Formula  Symmetry  Functional  Remark  Highest Γ-point phonon frequency [1/cm]
NiAgFe<sub>6</sub>  P-6m2  MACE-MPA-0 (machine-learned potential)  without LO-TO splitting  237